Computed values

Q: What does r²SCAN give for an O atom (bonded to 2 Ga and 1 Zn; 3.23 Å from the defect) at interstitial H (charge +1; as a hydroxyl; nearest metals Zn at 2.6 Å, In at 2.6 Å, In at 2.7 Å, Ga at 3.3 Å and Ga at 3.6 Å) in a-InGaZnO4 at a low density of 4.75 g/cm³ (remark: such values missed their lab check; a learned potential made the glass; includes a lasting rearrangement of the glass)?
A: The quadrupole coupling C_Q of ¹⁷O is 4.02 MHz and the field-gradient asymmetry η is 0.33.